Simulation summary

| formula | space group | system | theory | result |
|---|---|---|---|---|
| m-hafnium oxide | - | Nb-vacancy pair (Nb(Hf)–V(O)), charge -2, spin 1/2, on the O site with 4 Hf at a mean 2.20 Å, about C1 symmetry, nucleus: O with 3 Hf at 2.12 to 2.15 Å and 1 Nb at 2.26 Å, 2.26 Å from the atom with the most spin | PBEsol on HSE06 geometries | ¹⁷O isotropic hyperfine coupling constant -1.57 MHz; anisotropic ¹⁷O hyperfine coupling constant b (A∥ = a + 2b) -3.92 MHz; ¹⁷O quadrupolar coupling constant C_Q -0.81 MHz; Voronoi atomic spin population ρ 0.045 electrons |
| alpha-Al2O3 | R-3c | C on O's site next to Zn on Al's site, charge -1, spin 1, about C1 symmetry, nucleus: O with 4 Al at 1.84 to 1.97 Å, 2.71 Å from the atom with the most spin | HSE | ¹⁷O isotropic hyperfine coupling constant -13.6 MHz; anisotropic ¹⁷O hyperfine coupling constant b (A∥ = a + 2b) -3.19 MHz; ¹⁷O quadrupolar coupling constant C_Q 2.16 MHz; EFG asymmetry parameter η 0.41; Voronoi atomic spin population ρ 0.041 electrons; PAW-sphere s spin population of the atom 0.003 electrons |